{"formula": "clean amorphous InGaZnO4 surface", "case": "surface O atom (bonded to Ga, Zn and In, and to Mo of the adsorbate; 1.9 Å below the adsorbate-free surface's top heavy atom) beside intact adsorbed MoO2Cl2, at a coverage of 0.86/nm²", "xc": "PBEsol ΔSCF on r2SCAN+rVV10 geometries", "remark": "its lab check passed, but had no case like this; one small patch, and a learned potential made the glass; partly dissociated, with a bond stretched by over 18%; at best metastable, as a reacted form is lower", "core-level O 1s binding energy (from the vacuum level of the adsorbate-free surface, calibrated to one measured line) [eV]": 536.38, "core-level O 1s binding-energy shift (relative to the substrate's own line) [eV]": 0.30}